compound & symmetry & method & result \\
\hline
CaInSn4 & Cmmm & DFT-r2SCAN & real part ε_1 of the complex permittivity for 633 nm light -24; imaginary part of the dielectric function at 633 nm 25 \\
silver gold antimonide (Ag₂Au₆Sb) & Cmmm, no. 65 & DFT-r2SCAN & DOS(E_F) (with SOC) 0.32 per eV per atom \\
KLiTlF5 & C2/c & DFT-r2SCAN & electron effective mass for density of states calculations 0.92 m₀; effective DOS N_c (T = 300 K) 2.2e+19 per cm³; splitting between the lowest and second-lowest conduction bands 1.48 eV; valence-band hole effective mass 9.9 m₀; density-of-states mass m_d* for holes 16 m₀; VB effective density of states at 300 K 1.6e+21 per cm³ \\
intermetallic YbMgCd₂ & Fm3̄m, no. 225 & DFT-r2SCAN & minimum magnesium–cadmium bond distance d_min 3.11 Å; minimum ytterbium–cadmium bond distance d_min 3.11 Å \\
YZr5O12 & P1 & DFT-r2SCAN & shear modulus G 83.1 GPa; Young's modulus 218 GPa; Poisson coefficient 0.32; volumetric mass density 5.77 g/cc; bulk modulus (K) 193 GPa; universal anisotropy factor A_U 0.65 \\
sodium lithium ruthenium oxide (Na₃Li₂RuO₆) & C2/m, no. 12 & DFT-r2SCAN & zz component of the Li electric-field-gradient tensor in its principal axis system 0.04 ×10²¹ V/m²; quadrupole asymmetry parameter for lithium 0.41; Li quadrupolar coupling constant C_Q (absolute value) 0.041 MHz; highest Li NQR frequency 0.021 MHz; zz component of the Ru electric-field-gradient tensor in its principal axis system -4.12 ×10²¹ V/m²; quadrupole asymmetry parameter for ruthenium 0.73 \\
intermetallic CaTiIr₂ & P4/mmm, no. 123 & DFT-r2SCAN & resistivity–mean free path product along the worst axis 15.5 ×10⁻¹⁶ Ω m² \\
NaHoSiO₄ & Pnma, no. 62 & DFT-r2SCAN & m_e* 0.51 m₀ \\